Calculated properties

a Σ9(221) grain boundary in Mo with C at interstitial site 1 was studied in PET-MAD (a learned potential), where its average segregation energy per defect equals -1.60 eV, its E_GB equals 1.15 J/m^2 and its excess volume per unit area equals 0.285 Å.